formula, case, theory, remark, harmonic frequency ω [1/cm]
low-cristobalite SiO2(101) (single-silanol coverage: 4.9 nm⁻²), "gain peak (mostly the umbrella of CH3 bonded to C) in the infrared difference spectrum (after less before, reacting groups only, field normal to the surface, 20 cm-1 line width) of the step O-H* + Hf(OiPr)4 → O-Hf(OiPr)3* + iPrOH, cell area 1.6 nm²", r²SCAN+rVV10, such values missed their lab check in r2SCAN+rVV10; the product may have lower forms, 1382